Calculated properties

With PBEsol ΔSCF on r²SCAN+rVV10 geometries, we obtain for a surface Si atom (bonded to Cl and 2 Si, and to O of the adsorbate; 1.9 Å below the adsorbate-free surface's top heavy atom) beside reacted HCOOH (inserted into a surface Si-Si bond) on Si(100)-(2×1), with one Cl on each dimer atom (coverage 0.85 per nm²) (remark: other products may be lower) a Si 2p3/2 binding energy (referenced to the vacuum level of the adsorbate-free surface, calibrated to one measured line) of 106.39 eV and a Si 2p3/2 CLS relative to the substrate component of 1.39 eV.
With r²SCAN ΔSCF on r²SCAN+rVV10 geometries, we obtain for a surface Si atom (bonded to 3 O, and to C of the adsorbate; 1.2 Å below the adsorbate-free surface's top heavy atom) beside reacted InMe3 (split into C2H6In (on O) and CH3 (on Si)) on a-SiO2 with CH3 bonded to surface Si at 4.1 groups/nm² (adsorbate coverage of 0.69 per nm²) (remark: its lab check passed, but had no case like this; one small patch, and a learned potential made the glass; other products may be lower) a Si 2p3/2 binding energy (referenced to the vacuum level of the adsorbate-free surface, calibrated to one measured line) of 107.38 eV, a Si 2p3/2 CLS relative to the substrate component of -0.71 eV, an initial-state contribution to the Si 2p3/2 core-level shift relative to the substrate peak of -0.73 eV and a final-state component of the Si 2p3/2 CLS (referenced to the substrate line) of 0.02 eV.